Calculated properties

When cleavage through a sheet of interstitial H in the (110) plane of Nb (niobium) in Im3̄m (3.24 H per nm² or 1 per 4 primitive cells of the plane, neutral cell, cut between atomic planes 2.34 Å apart) is calculated with RPBE on rescaled r2SCAN geometries (remark: not checked against measurements), the change in the work of rigid separation from the pure host value, per hydrogen atom is -0.20 eV, the maximum traction under rigid separation (estimated at the r2SCAN peak-traction opening) is 24.6 GPa and the estimated change in peak cohesive stress (σ_max − σ_max,pure)/σ_max,pure at the r2SCAN peak-traction opening is 7.6 %.

We ran r²SCAN on cleavage through a sheet of interstitial H in the (01-12) plane of Al₂O₃ (alumina) in R3̄c (corundum-type structure, 4.1 H per nm² or 1 per primitive cell of the plane, neutral cell, cut between atomic planes 1.35 Å apart, with O outermost on both sides) (remark: not checked against measurements) and found that its change in the work of rigid separation from the pure host value, per hydrogen atom is -1.26 eV, its theoretical cohesive strength for rigid-block separation is 36.8 GPa and its change in peak cohesive stress (σ_max − σ_max,pure)/σ_max,pure is -14.6 %.